compound	symmetry	system	theory	remark	result
gaseous InH3(OH2)	-	name: aquatrihydridoindium	G0W0@ωB97X-D3(BJ)//ωB97X-D3(BJ)	not checked against measurements	BE of occupied level 2 (levels counted from the highest, degeneracies grouped) 13.1 eV; BE of occupied level 3 (levels counted from the highest, degeneracies grouped) 14.8 eV; BE of occupied level 4 (levels counted from the highest, degeneracies grouped) 16.7 eV; BE of occupied level 5 (levels counted from the highest, degeneracies grouped) 20.4 eV; BE of occupied level 6 (levels counted from the highest, degeneracies grouped) 23.9 eV; BE of occupied level 7 (levels counted from the highest, degeneracies grouped) 34.0 eV
amorphous GaZnO_x (Ga/Zn = 5/1)	-	O atom (bonded to 2 Ga and 1 Zn; 3.10 Å from the defect) at an O vacancy (charge 0; the missing O was bonded to 3 Ga; nearest metals Ga at 1.5 Å, Ga at 1.6 Å, Ga at 2.8 Å, Ga at 3.1 Å and Ga at 3.7 Å)	HSE06 on r²SCAN geometries	such values missed their lab check; a learned potential made the glass	¹⁷O quadrupole coupling constant (C_Q) 4.62 MHz
WS2	-	S primary knock-on atom (PKA), 2H polytype (3 W neighbours), 150-atom box at 0 K on the r2SCAN+rVV10 lattice, knock-on velocity parallel to [-1 0.04 0.96 0.42], 4° from head-on at a bonded neighbour, clearing the W atom 2.4 Å ahead by 0.2 Å, single 17.2 eV knock-on run	r²SCAN molecular dynamics	-	distance between the recoiling atom and its original site 4.48 fs into the recoil 0.45 Å; distance between the recoiling atom and its original site 5.68 fs into the recoil 0.56 Å; distance between the recoiling atom and its original site 8.42 fs into the recoil 0.77 Å; distance between the recoiling atom and its original site 11.9 fs into the recoil 0.88 Å; distance between the recoiling atom and its original site 17.39 fs into the recoil 0.68 Å; distance between the recoiling atom and its original site 26.66 fs into the recoil 0.14 Å
α-cristobalite SiO2(101) with 4.9 single silanols per nm²	-	band of the antisymmetric C-H stretch of CH3 bonded to N (the lower in wavenumber of 2 such; one mode per cell) at the reacting site after the step O-HfCl3* + MeNH2 → O-HfCl2(NHMe)* + HCl (earlier: HfCl4 binds at O-H and loses Cl as HCl), 1.6 nm² cell	DFT (PBEsol)	not checked against measurements; another conformer than in r2SCAN+rVV10; the product may have lower forms	surface-normal component of the infrared intensity per cell 1.5 km/mol
Ru(CO)3(NH3)(g) dissociating to Ru(CO)2(NH3)(g) and CO(g)	-	-	CCSD(T)//ωB97X-D3(BJ)	not checked against measurements; some of this molecule's thresholds have a large triples correction	energy required to break the bond at T = 0 K 1.58 eV
MgO	Fm-3m	Li on Mg's site, charge +1, spin 1, about Cs symmetry, nucleus: O with 5 Mg at 2.12 to 2.23 Å and 1 Li at 2.31 Å, with the most spin, mean of 2 alike	HSE06 hybrid DFT	HSE06, which gave the structure, may spread the hole too far	oxygen-17 hyperfine interaction tensor eigenvalue closest to zero 28.4 MHz; ¹⁷O principal hyperfine coupling constant (middle by magnitude) 30.5 MHz; ¹⁷O A-tensor eigenvalue of largest magnitude -114 MHz; core contribution to the ¹⁷O Fermi contact term 41.0 MHz
HF2⁻-mediated cleavage of the Si-O bond of Si(OH)F2-OH in water	-	3 additional explicit water molecules, 1 M etchant, associative mechanism	ωB97M-V/C-PCM//B3LYP-D4	this method missed its lab check	Gibbs free energy of TS3 (Si-O bond cleavage) relative to the separated reactants at 25 °C 20.4 kJ mol⁻¹; G(product complex) − G(separated reactants) at 25 °C -24.2 kJ mol⁻¹
oxygen vacancy near the interface of silicon (001) with HfO2	-	6.5 Å into the amorphous HfO2 from interface 1, the upper (001) face of Si against HfO2, total charge 0, reaction: the O vacancy + H2 → 2 H on its cations	r²SCAN+rVV10	one path at one site in one model; the start was held apart, and is no minimum; the H2 is bound to the site; not checked against measurements	initial-state energy relative to the isolated neutral site and gas-phase H2 0.54 eV
additional Cl atom in a-Ru72B28	-	in one cell, at the most stable site, with nearby atoms Ru 2.32, Ru 2.40, Ru 2.41, Ru 2.49, Ru 2.91, Ru 2.92, Ru 2.93 Å away	r2SCAN meta-GGA	a most stable site has a host atom moved to another place, and a lower one may have been missed; a learned potential made the glass	lowest of the three normal-mode frequencies of chlorine in a rigid host 173 cm^-1; second-highest of the three vibrational frequencies of Cl in the frozen host 216 cm^-1; ν_max of the three Cl modes (host fixed) 289 cm^-1
initial complex of NiCl2 with SiH2I2 on the gas-phase ligand-exchange pathway to NiClI + SiH2ClI	-	triplet state	ωB97M-V//ωB97X-D3(BJ)	not checked against measurements	H_rel (298 K, separated reactants as zero) -52.4 kJ mol⁻¹
oxygen vacancy near the interface of germanium (111) with GeO2	-	2-coordinated site (all Ge) in amorphous GeO2, 3.6 Å away from interface 1	HISS	one site in one model; one charge is only metastable; the same calculation in HSE06 missed its lab check	0/-1 trap level above the germanium valence band edge 1.96 eV; 0/-2 trap level above the germanium valence band edge 1.75 eV; -1/-2 trap level above the germanium valence band edge 1.54 eV
nickel at the coincidence-lattice interface of iridium (111) with the aluminum-terminated (0001) face of α-phase Al2O3	-	1 solute per 0.77 nm², 3:1 surface unit cell match, twist angle 30°, Al2O3 strain -1.1% and -1.1%	r2SCAN meta-GGA	not checked against measurements; an idealized interface, with no sites tried inside the Al2O3; the cell's two interfaces act on each other across the thin layer	free-surface segregation energy of a solute from a substitutional site in bulk Ir to the Ir fracture surface (negative if bound) -0.26 eV
monoclinic ZrO2	P21/c	Hf atom occupying a Zr lattice site paired with an Al atom occupying a Zr lattice site, charge 0, spin 1/2, about C1 symmetry, nucleus: O with 1 Al at 2.11 Å and 2 Zr at 2.32 to 2.33 Å, with the most spin	PBEsol on HSE06 geometries	a lower, rearranged state exists	¹⁷O isotropic hyperfine coupling constant -25.4 MHz; uniaxial hyperfine constant b of the oxygen-17 nucleus (A∥ = a + 2b) -92.8 MHz; ¹⁷O quadrupole coupling constant -9.54 MHz; Voronoi spin population of the atom 0.645 electrons
fluorinated anatase TiO2(101), with 5.2 terminal F and 5.2 bridging F per nm², after adsorbing 6.9 HF per nm²	-	1.16 nm² surface cell	r²SCAN+rVV10	a rebuilt layer, which a real surface needn't reach; from a provisional projection	baseline mean ICOHP per surviving O–Ti back bond, prior to modification, surface O that goes on to bond 1 added H -3.98 eV; post-modification mean ICOHP of surviving back bonds to Ti at surface O bonded to 1 added H -3.85 eV
cyclo[CCH2CH2CHCHCH2CHCH](ads) + O(ads) → cyclo[CCH2CH2CHCCH2CHCH](ads) + OH(ads) on Rh(100)	-	-	optB88-vdW//rev-vdW-DF2	the same calculation in rev-vdW-DF2 missed its lab check	ΔE‡ from the separately adsorbed reactants 1.23 eV
reaction Ir(CH2CHCHCH2)Cp(g) + CH3OH(g) → Ir(s) + 9/2 C2H2(g) + CO(g) + 3 H2(g)	-	-	CCSD(T) with measured sublimation enthalpies	-	ΔHr at 298 K 9.06 eV
pristine (110) facet of InP	-	reaction Sb(CH3)3(g) → Sb(CH3)2* + CH3* (dissociative adsorption; Sb(CH3)2 goes to the P atom and CH3 to the In atom) at two top atoms that face each other across a trough (bare In and bare P), 1.47 nm² supercell	transition-state theory on RPBE//r²SCAN+rVV10	r2SCAN+rVV10 missed its lab check on barriers	log10(kf/s⁻¹) at 400 °C starting from the adsorbed pre-reaction complex 2.1
vacancy on the Si site near the interface of HfO2/SiO2 on Si0.75Ge0.25(001) pseudomorphic to Si	-	3.1 Å into the Si0.75Ge0.25 from interface 4, the lower (001) face of Si0.75Ge0.25 against SiO2, at a site bonded to 2 Ge + 2 Si, Fermi level at the VBM of Si0.75Ge0.25, against Si	HISS	one site in one model; not converged with the cell's size; not checked against measurements	ΔEf, charge state -1 4.75 eV; ΔEf, charge state -2 5.79 eV
hafnon (HfSiO4)	-	diffusion of interstitial vanadium, path: the lowest for long-range travel along one line, charge +2	DFT (PBEsol)	not checked against measurements	migration energy 0.96 eV; migration volume (positive if pressure raises the barrier) 2.1 Å³
amorphous GaZnO_x (Ga/Zn = 2/1)	-	Ga atom (neighbours O at 1.81, 1.82 and 1.86 Å; H at 1.67 Å; nearest metal Ga at 3.12 Å; 1.67 Å from the defect) at an O vacancy holding two H (charge 0; as two H on metals; the missing O was bonded to 3 Ga; nearest metals Ga at 1.8 Å, Ga at 2.1 Å, Ga at 2.2 Å, Zn at 3.4 Å and Ga at 3.5 Å)	r²SCAN ΔSCF	not checked against measurements; a learned potential made the glass	core-electron binding energy shift ΔCEBE of Ga 2p from the Ga mean in the defect-free film 0.42 eV
4H-SiC	P63mc	C on Si's site next to a vacancy of Si, on the hexagonal site of Si and the quasi-cubic site of Si, net spin 2 μB at charge -2 and 1 μB at charge -3	HISS	the spin is unsure; such values missed their lab check	lattice relaxation energy in charge state -2, starting from the relaxed structure of charge state -3 0.43 eV; Huang-Rhys parameter for charge state -2, from the relaxed geometry of charge state -3 5.6; ħΩ (charge -2, -2/-3 configuration coordinate) 70 meV; lattice relaxation energy in charge state -3, starting from the relaxed structure of charge state -2 0.44 eV; Huang-Rhys parameter for charge state -3, from the relaxed geometry of charge state -2 5.6; ħΩ (charge -3, -2/-3 configuration coordinate) 74 meV
first transition state in the aqueous oxidation of the Si-C bond of Si(OH)F2-CH3 (a cluster model of a low-k organosilicate) by H2O2 with F⁻	-	3 further explicit waters, etchant at 1 mol/L, its parts already together, multistep oxidation; at this point: Si-O forms and H transfer	B3LYP-D4/C-PCM	-	length of the Si–C bond to the leaving group 1.856 Å; unsigned wavenumber of the imaginary mode 62 cm^-1; d(Si–O) of the forming bond 2.081 Å; angle between the forming bond and the leaving-group bond 84 deg
monoclinic HfO2	-	Cu interstitial paired with a Ba atom occupying a Hf lattice site, charge +1, spin 1, about C1 symmetry, nucleus: O with 2 Hf at 2.01 to 2.05 Å, 1 O at 2.04 Å and 1 Ba at 2.44 Å, 3.82 Å from the atom with the most spin	HSE06 hybrid DFT	-	oxygen-17 hyperfine interaction tensor eigenvalue closest to zero 5.45 MHz; ¹⁷O principal hyperfine coupling constant (middle by magnitude) 6.14 MHz; ¹⁷O A-tensor eigenvalue of largest magnitude -108 MHz; core contribution to the ¹⁷O Fermi contact term 32.5 MHz
Ge(110):H (1 H per top Ge)	-	etch step (*Ge)(*GeH)2Ge(OH) + HF(g) → (*Ge)(*GeH)GeF(OH) + *GeH2 (HF breaking the Ge-Ge chain bond), 1.36 nm² surface cell	rev-vdW-DF2//r²SCAN+rVV10	not checked against measurements	energy change on adsorption of the intact reactant (negative if bound) -0.53 eV; product energy minus the sum of the isolated reactant energies 0.53 eV